DFT results

r2SCAN run on Cu2CdTiS4 (I-42m), -1.5% uniaxial strain along [100], other dimensions held finished: lowest optical phonon at the zone centre (negative if imaginary) = 59.42 cm⁻¹
PBEsol run on Ti₆Nb₃NiPd₂ (Cmmm) finished: lowest optical phonon at the zone centre (negative if imaginary) = 82.51 cm⁻¹
r2SCAN run on ordered Zr₀.₅Ti₀.₅PtSi (P4̄m2), (001) plane strained biaxially by -4.5%, remaining dimensions unchanged finished: lowest optical phonon at the zone centre (negative if imaginary) = 115.4 cm⁻¹
PBEsol run on Mg₂PtPd (Cmmm) finished: lowest optical phonon at the zone centre (negative if imaginary) = 57.62 cm⁻¹, electron-phonon coupling constant λ = 0.115, electrons' mean free path at 300 K = 47.26 nm
PBEsol run on Li₂SiF₆ (P3̄1m) finished: lowest optical phonon at the zone centre (negative if imaginary) = 153.0 cm⁻¹, mean electronic relative permittivity = 2.072, long-wavelength refractive index (mean over directions) = 1.440, birefringence (extraordinary less ordinary index) = 0.001
HSE06 run on Fr₃CsPt₂H₄ (Amm2) finished: lowest optical phonon at the zone centre (negative if imaginary) = 20.61 cm⁻¹
r2SCAN run on MgCdS2 (I-42d) finished: lowest optical phonon at the zone centre (negative if imaginary) = 67.61 cm⁻¹, mean electronic relative permittivity = 4.499, long-wavelength refractive index (mean over directions) = 2.121, birefringence (extraordinary less ordinary index) = -0.001
PBEsol run on SnGeSi4 (P3m1), at 4 GPa finished: lowest optical phonon at the zone centre (negative if imaginary) = 52.37 cm⁻¹, mean lattice thermal conductivity at 300 K = 35.79 W/(m K), lattice thermal conductivity across the c axis at 300 K = 40.84 W/(m K), lattice thermal conductivity along the c axis at 300 K = 25.68 W/(m K), mean lattice thermal conductivity at 300 K with a single isotope of each element = 40.14 W/(m K)
EAM (force field) run on WCu₅ (R32) finished: lowest optical phonon at the zone centre (negative if imaginary) = -31.42 cm⁻¹
PBEsol run on Au₅Cu (P4/mmm) finished: lowest optical phonon at the zone centre (negative if imaginary) = 39.28 cm⁻¹
PBEsol run on Cu₂ZnSnSeTe₃ (Cm), +1% (001) biaxial strain finished: lowest optical phonon at the zone centre (negative if imaginary) = 50.26 cm⁻¹
HSE06 run on Nb₄W (R3̄m) finished: lowest optical phonon at the zone centre (negative if imaginary) = 143.2 cm⁻¹
PBEsol run on CdSiAsP (I2₁2₁2₁) finished: lowest optical phonon at the zone centre (negative if imaginary) = 52.51 cm⁻¹
PET-OMat-S (machine-learned potential) run on ordered W₀.₇₅Mo₀.₂₅C (Pmm2) finished: lowest optical phonon at the zone centre (negative if imaginary) = 165.5 cm⁻¹
PET-OMat-S (machine-learned potential) run on Ti₃SnO₈ (P4̄3m) finished: lowest optical phonon at the zone centre (negative if imaginary) = -210.6 cm⁻¹
SevenNet-0 (machine-learned potential) run on KAgTe (P6₃/mmc) finished: lowest optical phonon at the zone centre (negative if imaginary) = 27.21 cm⁻¹
PBEsol run on ordered Mg₀.₂Zn₀.₈O (R3m) finished: lowest optical phonon at the zone centre (negative if imaginary) = 52.29 cm⁻¹
MACE-MPA-0 (machine-learned potential) run on NbNiSn (F4̄3m), at 3 gigapascals finished: lowest optical phonon at the zone centre (negative if imaginary) = 203.3 cm⁻¹
PBEsol run on ordered In₀.₅Ga₀.₅As₀.₅Sb₀.₅ (Pmn2₁) finished: lowest optical phonon at the zone centre (negative if imaginary) = 32.84 cm⁻¹, mean lattice thermal conductivity at 300 K = 8.081 W/(m K), mean lattice thermal conductivity at 300 K with a single isotope of each element = 8.124 W/(m K)
HSE06 run on Li₃BiS₄ (I4̄2m) finished: lowest optical phonon at the zone centre (negative if imaginary) = 102.8 cm⁻¹
r2SCAN run on IrRhZnGa (F4̄3m), +1.5% (110) biaxial strain finished: lowest optical phonon at the zone centre (negative if imaginary) = 152.8 cm⁻¹
MACE-MPA-0 (machine-learned potential) run on WMoO6 (R3m) finished: lowest optical phonon at the zone centre (negative if imaginary) = 19.30 cm⁻¹
PBEsol run on La2Rh3Ge (R-3m), -3% biaxial strain in the (0001) plane finished: lowest optical phonon at the zone centre (negative if imaginary) = 67.85 cm⁻¹
r2SCAN run on ordered CdSe₀.₅Te₀.₅ (P3m1) finished: lowest optical phonon at the zone centre (negative if imaginary) = 19.38 cm⁻¹, mean lattice thermal conductivity at 300 K = 3.672 W/(m K), lattice thermal conductivity across the c axis at 300 K = 3.972 W/(m K), mean lattice thermal conductivity at 300 K with a single isotope of each element = 3.715 W/(m K)